compound & symmetry & theory & energy of formation [eV/atom] \\
\hline
monoclinic ordered Mg$_{0.125}$Zn$_{0.875}$O & Cm & hybrid DFT (HSE06) & -1.69 \\
monoclinic Ni$_4$AlCrTi$_9$O$_{25}$ & P2$_1$ & r2SCAN+U & -2.80 \\